| Formula | Case | Method | Remark | Result |
|---|---|---|---|---|
| dissociative electron attachment to gas-phase IrCl(NH2) producing IrCl⁻ and NH2 | - | CCSD(T)//ωB97X-D3(BJ) | not checked against measurements; a ground state's spin is unsure; spin-contaminated | thermochemical reaction threshold ΔE(0 K) 1.56 eV |
| freestanding (001)-oriented HfO2 thin film 6 cation layers thick, cut from the ferroelectric orthorhombic Pca2_1 phase | polar axis c, 1×2 cell, with 2 × (OH⁻ added on the positive face and H⁺ added on the negative face), doped with 1 Zr for Hf per 52 Å² cell, dopants in the middle layers | LDA on r²SCAN+rVV10 geometries | not checked against measurements | solution energy (taking up monoclinic ZrO2 and giving off monoclinic HfO2) -0.031 eV per Zr |
| A-type La2O3 | interstitial H (H(i)), charge -1, atom: O with 4 La at 2.36 to 2.48 Å, 4.6 Å from the defect | HSE06 ΔSCF on r²SCAN geometries | such values missed their lab check | O 1s BE shift referenced to the same crystallographic site in the pristine host -0.15 eV; O 1s binding energy minus its site-averaged value in the defect-free lattice -0.02 eV |
| amorphous indium gallium oxide with an atomic In:Ga ratio of 1:5 | Ga atom (neighbours O at 1.88, 1.93, 1.93, 1.97 and 2.10 Å; nearest metal In at 3.11 Å; 7.08 Å from the defect) at an O vacancy holding one H (charge 0; as H on metal; the missing O was bonded to 3 Ga; nearest metals Ga at 1.8 Å, Ga at 1.8 Å, Ga at 2.4 Å, Ga at 3.4 Å and Ga at 3.5 Å) | r2SCAN | not checked against measurements; a learned potential made the glass; this method's Ga and In couplings were 30 to 70% too small in two measured radicals; the isotropic part lacks core polarization; this form is never the stable one in HSE06 | isotropic average Tr(A)/3 of the ⁶⁹Ga hyperfine tensor 32.1 MHz; ⁶⁹Ga principal hyperfine coupling (smallest in magnitude) 30.4 MHz; ⁶⁹Ga HFC tensor principal value of intermediate magnitude 30.7 MHz; largest-magnitude principal value of the ⁶⁹Ga hyperfine tensor 35.1 MHz |
| hydroxylated monoclinic HfO2 (001) facet with 7.6 μ-OH groups per nm² | surface Hf atom (bonded to 6 O, and to O of the adsorbate; 1.1 Å below the adsorbate-free surface's top heavy atom) beside the adsorbed product of the step O-Hf(NEtMe)3* + H2O → O-Hf(NEtMe)2(OH)* + HNEtMe (earlier: Hf(NEtMe)4 binds at O-H and loses NEtMe as HNEtMe), at a coverage of 0.95/nm² | r²SCAN ΔSCF on r²SCAN+rVV10 geometries | its lab check passed, but had no case like this; its calibration, in a metal, may not carry over; the product may have lower forms; less sure for a transition metal in a compound | Hf 4f7/2 core-electron binding energy (CEBE) from the adsorbate-free substrate's vacuum level on a scale anchored to one measured line 21.30 eV |
| reaction WSCl3(g) + e⁻ → WSCl2⁺(g) + Cl⁻(g) + e⁻ | - | r²SCAN-D4//ωB97X-D3(BJ) | not checked against measurements | thermochemical reaction threshold ΔE(0 K) 8.55 eV |
| (0001) face of bare ruthenium | ordered monolayer of the phosphonic acid C10H6F17O3P (R-PO(OH)2 → RPO3* + H2, R = 1H,1H,2H,2H-perfluorodecyl), 2.65 molecules/nm², 1 per cell | BEEF-vdW on rev-vdW-DF2 geometries | not checked against measurements | average reaction energy per adsorbate (uncoated surface and gas as reference, negative = favourable) -2.23 eV; bare-substrate work function 5.24 eV |
| gas-phase dissociation InMe2(NMe3)⁻ → InMe(NMe3) + CH3⁻ | - | ωB97M-V//ωB97X-D3(BJ) | not checked against measurements | dissociation energy D_0 2.10 eV |